Q: What does r2SCAN give for Li3MgPd4Zn4 (Cm)?
A: The mean distance from the Pd site to its 14 nearest neighbours is 2.850 Å.